1. HfS8TaZr2 (space group C2/m), sulfur-site bismuth (site 3 of 4), substitution level 1/16: r2SCAN+SOC (remark: doubtful: it includes the strain energy of another functional's geometry) substitution energy E_sub 3.16 eV
2. Mg2SiTe4 (space group I-42m), neutral Si-on-Te antisite, 56-atom cell: HISS theoretical widest band gap in the vicinity of the Fermi level 2.249 eV, theoretical HOMO-LUMO energy gap ΔEHL 2.249 eV
3. (010) ordered Ga0.4Al0.6As surface (space group Cm), 4.0 Å thick film: PET-OMAD-S (machine-learned potential) surface energy per unit area 0.63 J m-2
4. Hf3NZn3 (space group Fd-3m), zinc-site germanium (6-fold site), substitution level 1/12: r2SCAN near-Fermi-level density of states (DOS, window half-width ≈ 0.4 eV) 0.521 states/eV per atom
5. ordered Sc2Te0.75Se0.25 (space group Amm2): r2SCAN density 5.193 g/cm^3, mean NN distance 2.880 Å, unit cell dimension a 5.738 Å, unit-cell parameter b 5.738 Å, c-axis lattice parameter 15.95 Å, Te–neighbour distance averaged over the 9 closest atoms 2.973 Å
6. Cr3Ta4 (space group P6/mmm), neutral chromium vacancy, 28-atom cell, Cr-rich growth conditions: HSE06 (remark: doubtful: it includes the strain energy of another functional's geometry) energy of formation 2.96 eV
7. Ag3Pt2Sc3 (space group P-62m): r2SCAN+rVV10 (remark: doubtful: it includes the strain energy of another functional's geometry) formation energy per atom -0.75 eV per atom
8. BaO8P2Si (space group C2/m), phosphorus-site tin, substitution level 1/8: PBEsol+D3(BJ) total spin magnetic moment of the cell 0.991 Bohr magnetons, maximum local spin moment 0.461 Bohr magnetons